Simulation summary

[r2SCAN-D4/SMD//B3LYP-D4 with no outer waters and a literature proton hydration energy] solution-phase equilibrium [Cd(C2H8N2)(H2O)4]²⁺ ⇌ [Cd(C2H8N2)(OH)(H2O)2]⁺ + H⁺ + H2O (solvent: water), ligand, in any protonation state: ethylenediamine (remark: the same calculation in ωB97M-V/SMD missed its lab check; the method's mean absolute error on like measurements is 4.0 log units): pKa at 25 °C = 10.7
[DFT-PBEsol] (Ca, Ta) co-doped monoclinic Hf0.5Zr0.5O2 (P21/c) with 6.25% Ca and 12.5% Ta on the cation sites, 0 GPa, Hf13Zr13Ta4Ca2O64 quasirandom supercell, single configuration (remark: not checked against measurements): energy relative to the polar Pca21 phase = -68.5 meV per formula unit
[LC-ωPBE-D3(BJ)/SMD//B3LYP-D4] reaction in which H2O2 oxidizes the Si-Si bond of the silicon model cluster SiF3-SiH2SiH3 in water, 1 M etchant, +3 explicit H2O, multi-step oxidation (remark: this method missed its lab check; in ωB97M-V/SMD it lies below a neighboring minimum, so is no barrier from that side): Gibbs energy of the second transition state relative to the separated reactants (H transfer, 25 °C) = 26.8 kJ/mol
[DFT-r2SCAN] Pd1 Si1 in Pnma, #62, free-standing (001) slab, 1.84 nm thick,, 24 atomic planes, Si termination top and bottom, bulk-truncated d12(Si–Pd) = 0.73 Å, 300 K, I ∥ [100] (remark: not checked against measurements): ballistic conductance per width (Fermi level shifted by -0.2 eV) = 9.67 G₀/nm, ballistic conductance per width (Fermi level shifted by -0.1 eV) = 9.23 G₀/nm, ballistic conductance per width (Fermi level shifted by +0.1 eV) = 11.7 G₀/nm, ballistic conductance per width (Fermi level shifted by +0.2 eV) = 13.0 G₀/nm
[B3LYP-D4/C-PCM] the aqueous cleavage of the Si-O bond of Si(OH)3-OPO(OH)2 (a cluster model of phosphosilicate glass) by F⁻ with NH4⁺, 3 further explicit waters, etchant at 1 mol/L, its parts already together, associative path (remark: this method missed its lab check): Gibbs energy rise at 25 °C (between the two points that set ωB97M-V's barrier) = 48.5 kJ/mol
[r2SCAN on r2SCAN+rVV10 geometries] a-Y2Si2O7, one H2 molecule (remark: not checked against measurements; a learned potential made the glass): solution energy at the lowest site (from the free gas, negative if bound, median over 5 cells) = 0.03 eV
[PBE0-D3(BJ)/SMD//B3LYP-D4] aqueous Ti-O scission with HF as the etching species (Ti(OH)2F-OTi(OH)3 cluster for TiO2), 1 M etchant, 3 extra explicit solvent waters, competing path to the lowest found, bond from metal to incoming group forms first (remark: this method missed its lab check; the metal has fewer neighbors than in many solids, so may react far more easily than its film; the metal may hold too few waters; ωB97M-V's barriers on metals are below measured ones; forms with a further bridge, which can be much lower, were left out): Gibbs energy barrier at 25 °C (largest rise from the reactants or any minimum reached first) = 39.2 kJ/mol
[HSE06 ΔSCF on r2SCAN+rVV10 geometries] bare monoclinic HfO2(-111), surface Hf atom (bonded to 6 O and H; 1.4 Å below the adsorbate-free surface's top heavy atom) beside intact adsorbed SiH2(NHtBu)2, coverage 0.76 per nm² (remark: its lab check passed, but had no case like this; its calibration, in a metal, may not carry over; at best metastable, as a reacted form is lower; less sure for a transition metal in a compound): core-level Hf 4f7/2 binding energy (from the vacuum level of the adsorbate-free surface, calibrated to one measured line) = 21.60 eV
[ωB97X-D3(BJ)] gas-phase abstraction Pt(CH3)2(cod) + NH2 → Pt(CH2)(CH3)(cod) + NH3, cod: 1,5-cyclooctadiene: activation entropy at 298 K and 1 bar (from separated reactants, doublet path) = -139.4 J/(mol K), zero-point contribution to the activation enthalpy (from separated reactants, doublet path) = -1.8 kJ/mol
[transition-state theory on r2SCAN+rVV10] amorphous Ta3N5, reaction Ta-N + NH3 → Ta-NH2 + H-N of one molecule with one Ta-N bond, at one 2.04 Å bond picked as typical, with the attacked Ta bonded to 6 N, and the leaving N to 4 Ta at angles of 99°, 112° and 127° to the bond (remark: not checked against measurements; a learned potential made the glass; other bonds change too; may be several orders of magnitude too high; the search is unsure in glasses with a metal; includes the molecule's move from another atom, where it may react more easily; the attacked bond doesn't fully break; no tunnelling or back reaction): log10 of the rate constant in s⁻¹ (once the molecule is beside the bond, 25 °C) = -42.3
[HSE06 ΔSCF on r2SCAN+rVV10 geometries] α-cristobalite SiO2(101) with 4.9 single silanols per nm², Cl atom (in C6H18ClInSbSi2; bonded to In; accepting an H bond from O) of the adsorbed product of the step O-InCl2* + Sb(SiMe3)3 → O-InCl(Sb(SiMe3)2)* + SiMe3Cl (earlier: InCl3 monomer binds at O-H and loses Cl as HCl), coverage 0.61 per nm² (remark: its lab check passed, but had no case like this; the product may have lower forms; less sure, as electrons probably drifted into a level that the hole pulls down): core-level Cl 2p3/2 binding energy (from the vacuum level of the adsorbate-free surface, calibrated to one measured line) = 204.38 eV
[ωB97X-D3(BJ)] gas-phase reaction Hf(CH3)2Cp2 + SiH3OSiOSiH3 → Hf(Si(CH3)(OSiH3)2)(CH3)Cp2, second reactant: a molecular model of a twofold Si, which is a silylene; surface modeled: silica: Hf-C distance (broken bond, in the product) = 3.88 Å, Hf-C Mayer bond order (broken bond, in the product) = 0.00, Hf-Si distance (new bond in the product) = 2.70 Å, Hf-Si Mayer bond order (new bond in the product) = 0.84, Si-C distance (new bond in the product) = 1.88 Å, Si-C Mayer bond order (new bond in the product) = 1.16
[LAK on r2SCAN geometries] amorphous Ga-Zn oxide (Ga:Zn = 5:1), O atom (bonded to 2 Ga; to 3 Ga without the defect; 1.80 Å from the defect) at interstitial H (charge +1; as a hydroxyl; nearest metals Ga at 2.4 Å, Ga at 2.4 Å, Ga at 2.4 Å, Ga at 2.5 Å and Ga at 2.9 Å) (remark: such values missed their lab check; a learned potential made the glass; the sign means little, as η is near 1): quadrupole coupling C_Q of ¹⁷O = -3.63 MHz
[r2SCAN with semicore states] amorphous In2O3, In atom (bonded to 6 O at 2.06 to 2.44 Å) (the higher in coupling of 2 such), sample 6, generated by quenching, no defect introduced (remark: such values missed their lab check, which had only other elements; a learned potential made the glass): quadrupole coupling C_Q of ¹¹⁵In = 182 MHz
[ωB97M-V//ωB97X-D3(BJ)] gaseous Co(CO)2(NO)(PMe3), name: dicarbonyl(nitrosyl)(trimethylphosphine)cobalt (remark: spin-contaminated): Co 3d share of the extra electron's orbital in the relaxed anion = 52 %, C 2p share of the extra electron's orbital in the relaxed anion = 13 %, N 2p share of the extra electron's orbital in the relaxed anion = 13 %, O 2p share of the extra electron's orbital in the relaxed anion = 11 %, root-mean-square radius of the extra electron's orbital in the relaxed anion = 1.7 Å
[ωB97M-V/C-PCM//B3LYP-D4] Si–Ge bond scission in aqueous SiH(OH)2-GeH3, a molecular model of SiGe, by H2O with the aid of NH3, associative attack at 1 molar etchant, with 3 more water molecules included explicitly (remark: this method missed its lab check; ωB97M-V's barriers for Ge and SiGe are far above those from measured etch rates): Gibbs energy barrier at 25 °C (largest rise from the reactants or any minimum reached first) = 52.4 kJ/mol, log10 of the Eyring rate per bond in s⁻¹ (25 °C, 1 mol/L of etchant) = 3.6